Si2H6* ⟶ SiH3SiH2* + H* on a 8.9 nm⁻² Cl-precovered, Si-terminated IrSi(011) surface (b < a < c) (1.57 nm² cell) was studied in r2SCAN+rVV10//rev-vdW-DF2 (remark: not checked against measurements), where its reaction energy (each species adsorbed separately) equals -2.08 eV. CH3CO(ads) → CH3(ads) + CO(ads) on O-covered Rh(111), initial O coverage 11.9 atoms nm⁻² (1.01 nm² cell) was studied in rev-vdW-DF2 (remark: not checked against measurements), where its reaction energy (each species adsorbed separately) equals -0.36 eV. Within HSE06-D3(BJ)//r2SCAN+rVV10 with a ωB97M-V cluster correction, the reaction SiH3* + H* → SiH2* + H2(g) (elimination from an adsorbed fragment; the group's H leaves with the other site's H) at neighbouring atoms of two dimers in one row (Ge-SiH3 and Ge-H) on otherwise H-saturated Ge(001)(2×1) (2.56 nm² cell) (remark: not checked against measurements) is found to have a reaction energy (to the separated products) of 1.24 eV and a reaction energy (to the adsorbed products, before desorption) of 1.16 eV. CH3C(CH)(O)O(ads) → CH3C(C)(O)O(ads) + H(ads) on the Ir(100) surface was studied in optB88-vdW//rev-vdW-DF2 (remark: not checked against measurements), where its reaction energy (each species adsorbed separately) equals 0.15 eV. Within RPBE//r2SCAN+rVV10, the ligand transfer F* + SnCl2 → Cl* + SnFCl, which hands Cl to a top Hf atom (originally bonded to 5 F and 3 O) on fluorinated (-111) facet of m-HfO2 carrying 18.3 F per square nanometre (1.31 nm² cell) (remark: not checked against measurements; the product has a lower form; the starting site has a lower form; the surface is metastable, as it has a lower form) is found to have a reaction energy (from the separated reactants to the separated products) of 2.40 eV. Within r2SCAN+rVV10//rev-vdW-DF2, the reaction AlI2* + CuCl* → AlClI2* + Cu* on Al/Cu-terminated η2-CuAl(001) (axes b < c < a) (remark: this method puts whole depositions too far uphill) is found to have a reaction energy (each species adsorbed separately) of 0.30 eV. Within rev-vdW-DF2, the splitting of AlH(CH3)2* into AlH(CH3)* and CH3* on the NiAl(100) surface with aluminum as the outermost layer (remark: this method puts whole depositions too far uphill) is found to have a reaction energy (each species adsorbed separately) of -0.66 eV. Within RPBE//rev-vdW-DF2, the reaction Ti(CH3)Cl3* + SiCl3* → Ti(CH3)Cl2* + SiCl4* on Si/Ti-terminated Ti5Si3(0001) (remark: this method puts whole depositions too far uphill; the program warned about an electronic state) is found to have a reaction energy (each species adsorbed separately) of 0.57 eV. Within rev-vdW-DF2 on r2SCAN+rVV10 geometries, the reaction Nb-O + HF → Nb-F + H-O of one molecule with one Nb-O bond in amorphous-phase Nb2O5 (at one 1.88 Å bond picked for a low product, with the attacked Nb bonded to 5 O, and the leaving O to 2 Nb at an angle of 99° to the bond) (remark: the same calculation in r2SCAN+rVV10 missed its lab check on reaction energies; a learned potential made the glass; other bonds change too; the search is unsure in glasses with a metal; the molecule splits at another bond first; the attacked bond doesn't fully break) is found to have a reaction energy (from the free gas and the empty glass, negative if favourable) of -1.37 eV. Within r2SCAN on r2SCAN+rVV10 geometries, the reaction Y-O + HBr → Y-Br + H-O of one molecule with one Y-O bond in amorphous-phase Y2O3 (at one 2.28 Å bond picked for a low transition state and for a low product, with the attacked Y bonded to 5 O, and the leaving O to 4 Y at angles of 92°, 92° and 132° to the bond) (remark: the same calculation in r2SCAN+rVV10 missed its lab check on reaction energies; a learned potential made the glass; other bonds change too; the search is unsure in glasses with a metal; the molecule falls apart with no barrier; the attacked bond doesn't fully break; includes a lasting rearrangement of the glass) is found to have a reaction energy (from the free gas and the empty glass, negative if favourable) of -1.25 eV. the reaction Co(CO)2(NO)* → Co(CO)(NO)* + CO* on Co/Si-terminated CoSi2(110) was studied in RPBE//rev-vdW-DF2 (remark: this method puts whole depositions too far uphill), where its reaction energy (each species adsorbed separately) equals -0.57 eV. Within RPBE//r2SCAN+rVV10, the reaction O-H* + O-GaEt2* → (O)2GaEt* + C2H6 (later ligand exchange; following O-H* + GaEt3 → O-GaEt2* + C2H6; the grafted Ga is bonded to one O and one OH of the surface) on hydroxylated rutile SnO2(110) (4.7 terminal OH nm⁻², 4.7 bridging OH nm⁻²) (1.29 nm² cell) (remark: not checked against measurements; sensitive to the slab's thickness) is found to have a reaction energy (to the separated products, at the best site found) of -0.49 eV.